First-principles data

| Crystal | Space group | Case | Method | Result |
|---|---|---|---|---|
| Mg$_6$CrMnO$_8$ | P4/mmm | neutral O self-interstitial, 32-atom supercell | PBEsol+U | electronic DOS in a window of about ±0.4 eV centered on the Fermi energy 0.035 states/eV per atom; spin polarization near E$_F$ 100 %; net spin magnetisation per cell 16 μ_B; maximum site-projected spin moment 4.532 μ_B |
| Ni$_5$Si$_2$ | P2/m | substitutional Pt on the Ni site (11-fold site), 1 out of 20 | HISS | electronic DOS in a window of about ±0.4 eV centered on the Fermi energy 0.266 states/eV per atom |